Computed values

Crystal & System & Functional & Remark & Result \\
\hline
reaction Ru(cyclo[C(C(CH3)2)CHCHC(CH3)CHCH])(chd)* → Ru(chd)* + cyclo[C(C(CH3)2)CHCHC(CH3)CHCH]* on Ru(0001) & chd: 1,3-cyclohexadiene & harmonic transition-state theory on optB88-vdW//rev-vdW-DF2 & the same calculation in rev-vdW-DF2 missed its lab check on barriers; a bond is so stretched that an adsorbate may be little more than its pieces; the path may not begin at the reactant's pose; no saddle was found on the path & lg(k$_{fwd}$/s⁻¹) at 200 °C 13.0; lg(k$_{fwd}$/s⁻¹) at 300 °C 13.1; lg(k$_{fwd}$/s⁻¹) at 400 °C 13.1 \\
scission of surface-bound CC(O)CC(C)O into surface-bound CC(C)O and CCO on Mo(321) & - & harmonic transition-state theory on optB88-vdW//rev-vdW-DF2 & the same calculation in rev-vdW-DF2 missed its lab check on barriers & lg(k$_{fwd}$/s⁻¹) at 200 °C 0.7; lg(k$_{fwd}$/s⁻¹) at 300 °C 2.9; lg(k$_{fwd}$/s⁻¹) at 400 °C 4.5; base-10 logarithm of the per-site reverse rate constant in s⁻¹ at 300 °C and unit coverages 0.7 \\